Q: What does r2SCAN give for trigonal Pd₇Pt₄Ru (P-3m1, trigonal)?
A: The mean Bader effective charge QB of Ru is 0.19 e, the mean Bader effective charge QB of Pd is 0.04 e and the mean Bader effective charge QB of Pt is -0.12 e.

Task: estimate the r2SCAN result for rhombohedral LaNiPdZn (R3m, rhombohedral).
Answer: hyperbolic window width 0.00 eV and average interband dielectric loss factor ε″ over the 800–2500 nm band 36

Q: What does r2SCAN+U give for TlPbFeF6 (P3)?
A: The cell volume per atom is 16 A^3/atom.

Q: What does r2SCAN give for Ca2Ag3Sn (Fmmm)?
A: The enthalpy of formation is -0.4 eV/atom.